Task: estimate the HSE06 on r2SCAN geometries result for an In atom (bonded to 5 O at 2.06 to 2.33 Å) in amorphous In-Ga-Zn oxide (In:Ga:Zn = 10:1:1) (defect-free, quenched sample 1) (remark: such values missed their lab check, which had only other elements; a learned potential made the glass; the sign means little, as η is near 1).
Answer: ¹¹⁵In quadrupolar coupling constant C_Q -340 MHz

Task: estimate the r2SCAN with semicore states result for an In atom (bonded to 5 O at 2.02 to 2.38 Å) in low-density a-InGaZnO4 (ρ = 5.24 g/cm³) (pristine, quenched model 3) (remark: such values missed their lab check, which had only other elements; a learned potential made the glass).
Answer: ¹¹⁵In quadrupolar coupling constant C_Q -390 MHz

Q: What does LAK on r2SCAN geometries give for an In atom (bonded to 6 O; 2.74 Å from the defect) at an O vacancy holding two H (charge +2; as one H on metal and a hydroxyl; the missing O was bonded to 3 In and 1 Zn; nearest metals Zn at 1.9 Å, In at 2.1 Å, In at 2.2 Å, In at 2.4 Å and In at 3.6 Å) in amorphous mixed oxide of indium, gallium and zinc in the atomic proportions 4:1:1 (remark: such values missed their lab check, which had only other elements; a learned potential made the glass)?
A: The ¹¹⁵In quadrupolar coupling constant C_Q is 134 MHz.

Task: estimate the r2SCAN with semicore states result for an In atom (bonded to 5 O at 2.02 to 2.23 Å) in amorphous mixed oxide of indium, gallium and zinc in the atomic proportions 2:1:1 (pristine, quenched model 6) (remark: such values missed their lab check, which had only other elements; a learned potential made the glass).
Answer: ¹¹⁵In quadrupolar coupling constant C_Q 302 MHz